Within PET-OMAD-S (machine-learned potential), MgCd₃TeSe₃ [Cm, #8] is found to have a lowest optical phonon at the zone centre (negative if imaginary) of 29.09 cm⁻¹.